First-principles data

Crystal  Space group  Case  Method  Remark  Result  measured
AlPO4  Cmcm  -  GLLB-SC  -  computed band gap 9.0 eV  AlPO4 (phase not stated): optical gap 8.1 eV
Zr5Sn  Cmmm  -  GGA-PBEsol  -  formation enthalpy -0.3 eV/atom  -
Cs2Sn2Cl5I  Amm2  -  r²SCAN  without LO-TO splitting  ω_max(Γ) 258 cm^-1  -
In2Al3P4Sb  Cm  -  MACE-MPA-0 (machine-learned potential)  -  elastic Debye temperature θ_D 342.1 K  -
Y3LuAl4  Im-3m  -  GGA-PBEsol  -  DOS near E_F (about ±0.4 eV) 0.430 states/eV per atom; G_H 38.90 GPa; Young's modulus E in the Hill approximation 98.19 GPa; highest Γ-point phonon frequency of the simulation cell 288.9 cm^-1; energy of mixing ΔE_mix (reference states: YAl and LuAl, both in space group Pm-3m) 5.355 meV/atom; Poisson's ratio (Voigt–Reuss–Hill average) 0.262  -
half-Heusler TiIrAs  No. 216  -  HSE12s  -  computed minimum direct band gap 1.676 eV; directional harmonic mean hole mass ⟨1/m_h*⟩⁻¹ 0.406 m_e  -
CaCo2Si2  No. 139  uniaxial strain ∥ [110]: +1%  BEEF-vdW  -  mean atomic volume 15 Å^3/atom  -
HgSnS2  P63mc  -  TASK  -  directional harmonic mean hole mass ⟨1/m_h*⟩⁻¹ 1.046 m_e  -
Sn2Sc2Te5  No. 164  -  DFT-LDA  -  DOS near E_F (about ±0.2 eV) 0.135 states/eV per atom  -
PtNiTe4  No. 10  -  r2SCAN+D3(BJ)  -  mean atomic volume 24 Å^3/atom  -
La3Y2LuSb3As3  No. 8  -  r²SCAN  without LO-TO splitting  ω_max(Γ) 174 cm^-1  -
BeHgS2  No. 8  +1.5% equibiaxial strain in (001), other strain components zero  r²SCAN  -  strain energy E_s 4.186 meV/atom; average in-plane stress (tensile positive) 2.234 GPa  -
CaSrICl3  R3m  -  GGA-PBEsol  -  ε_s 8  -
CaPd2Sn  No. 166  uniaxial strain ∥ [1-100]: +4.5%  HSE  -  softest optical mode frequency at q = 0 (negative if unstable) 76.79 cm^-1  -
AgCuIn2Te4  No. 121  +2% isotropic strain within the (001) plane  N12  -  mean atomic volume 32 Å^3/atom  -
Mg3Hf2TiIr3Al3  Imm2  +0.75% biaxial strain in the (001) plane  r²SCAN  -  ε_s 35  -